crystal; space group; system; theory; remark; result
KCuBi2O2S2; P-4m2; -; SG4; -; electron effective mass 0.20 m_e
BaSrSi4; P6/mmm; -; LDA; doubtful: it includes the strain energy of another functional's geometry; E_form -0.5 eV per atom
CrMnPt6; P4/mmm; -; PBEsol; -; E_form -0.3 eV per atom
GaAlPSb; Pmc2_1; -; PET-OMat-S (machine-learned potential); -; θD from elastic constants 328.8 K
Hf5Pd; Cmmm; +1% uniaxial strain along [100]; r2SCAN+rVV10; -; density of electronic states g(E) within roughly 0.2 eV on either side of the Fermi level 1.136 states/eV per atom
MgZr3Ir2NiIn2; Amm2; -; SevenNet-0 (machine-learned potential); -; min. optical phonon freq. at Γ (imag. as negative) 59.03 cm^-1
Al4Si2SeS; Aem2; -; LDA; doubtful: it includes the strain energy of another functional's geometry; E_form -0.3 eV per atom
Mn2RuAuSb2; P-4m2; -; MACE-MPA-0 (machine-learned potential); -; bulk modulus B0 86 GPa